{"compound": "triclinic C7H11NO5", "space_group": "P-1, triclinic", "system": "uniaxially strained by +2% along [010]", "method": "rVV10", "energy relative to the unstrained cell [meV/atom]": 0.121, "uniaxial stress, positive in tension [GPa]": 0.253}
{"compound": "trigonal Ti3VC2P2", "space_group": "P-3m1, trigonal", "system": "uniaxially strained by +2.4% along [0001]", "method": "MACE-MPA-0 (machine-learned potential)", "energy relative to the unstrained cell [meV/atom]": 4.947, "uniaxial stress, positive in tension [GPa]": 5.539}